According to RPBE, a Ru monomer on a pseudomorphic Au monolayer supported on Ru(0001) (remark: not checked against measurements; the added element's arrangement is assumed) has a surface migration energy by the hopping mechanism, easiest direction of 0.220 eV.